Calculated properties

orthorhombic Co₃Zn₅ [Fmmm] / r2SCAN / calculated E_gap: 0.00 eV
V6WGe [Pm-3] / r2SCAN / calculated E_gap: 0.00 eV
monoclinic ErCu(TeO₃)₂Cl [P2₁/c] / HSE06 (remark: 4f levels left out) / calculated E_gap: 3.86 eV
tetragonal BaMn₂(PO₄)₂ [I4₁/acd] / HSE06 / calculated E_gap: 5.42 eV
monoclinic Rb₂NpPu₂S₆ [C2/m] / HSE06 / calculated E_gap: 1.91 eV
Sc2Fe3Al [P63/mmc] / r2SCAN / calculated E_gap: 0.00 eV
cubic Ba₂BiScO₆ [Fm3̄m] / GW (G0W0@r2SCAN) / calculated E_gap: 3.83 eV
cubic Ca₄SiP₄ [P4̄3n] / HSE06 / calculated E_gap: 1.93 eV
trigonal Ba₃UZr₂O₉ [P3̄m1] / HSE06 / calculated E_gap: 1.78 eV
tetragonal Gd₁₀S₁₉ [P4₂/n] / HSE06 / calculated E_gap: 1.24 eV
monoclinic K₃CaCe₂O₆ [C2/m] / r2SCAN+U / calculated E_gap: 0.00 eV
tetragonal MgCdZn₂Se₄ [I4̄2m] / HSE06 / calculated E_gap: 2.44 eV
tetragonal Sr₂Y₂Sn₂O [I4/mmm] / HSE06 / calculated E_gap: 0.00 eV
monoclinic K₂ZrSe₂S [C2/c] / r2SCAN+rVV10 / calculated E_gap: 1.87 eV
tetragonal Hf₃Pt₄Bi₄ [I4̄2m] / HSE06 / calculated E_gap: 0.51 eV
Rb2LaPaS4 [P2/m] / r2SCAN+rVV10 / calculated E_gap: 0.00 eV